First-principles data

Q: What does DFT-r2SCAN give for orthorhombic Pb2HgSSe2 (space group Cmc21)?
A: The bulk modulus is 24 GPa.

Q: What does MACE-MPA-0 (machine-learned potential) give for Mg2HfIn (space group P4/mmm)?
A: The bulk modulus is 68 GPa.